Simulation summary

formula & space group & case & theory & remark & result \\
\hline
RuIrNi4Al2C & P4/mmm & +1.2% uniaxial strain along [110] & PBEsol & - & average DOS within approximately ±0.4 eV of the Fermi level 0.631 states/eV per atom; strain energy per atom 0.970 meV/atom; uniaxial tensile stress (negative in compression) 2.270 GPa \\
Fe5Co2Ni5 & C2/m & - & HSE06 & - & average DOS within approximately ±0.4 eV of the Fermi level 0.284 states/eV per atom; spin polarisation in the vicinity of the Fermi level -30.35 %; highest spin magnetic moment among all atomic sites 3.279 Bohr magnetons \\
Ba$_{3}$Sr$_{3}$Zn$_{2}$CdGa$_{3}$ & Imm2 & - & r²SCAN & - & average DOS within approximately ±0.4 eV of the Fermi level 0.702 states/eV per atom \\
Zr$_{2}$TiTaS$_{8}$ & P$\bar{3}$m1 & - & PBEsol+SOC & - & average DOS within approximately ±0.4 eV of the Fermi level 0.310 states/eV per atom \\
TiCo$_{6}$Ge$_{6}$ & P6/mmm & -0.75% strain applied along the [0001] axis & PBEsol & - & average DOS within approximately ±0.4 eV of the Fermi level 0.753 states/eV per atom; strain energy per atom 0.731 meV/atom; uniaxial tensile stress (negative in compression) -2.707 GPa \\
Sb$_{3}$Ga$_{3}$N$_{5}$As & P3m1 & at 2 GPa & HSE06+D3(BJ) & - & average DOS within approximately ±0.4 eV of the Fermi level 0.161 states/eV per atom \\
TiCrSb & Pnma & on the lattice of ZrCrSb & PBEsol & - & average DOS within approximately ±0.4 eV of the Fermi level 0.916 states/eV per atom; highest spin magnetic moment among all atomic sites 2.549 Bohr magnetons \\
Fe$_{9}$Al$_{2}$Ga & C2/m & chemically ordered, C2/m & HSE06 & doubtful: the cells may be in different spin or electronic states, so their differences needn't come from the stated change & average DOS within approximately ±0.4 eV of the Fermi level 0.336 states/eV per atom; spin polarisation in the vicinity of the Fermi level -31.96 %; highest spin magnetic moment among all atomic sites 3.001 Bohr magnetons \\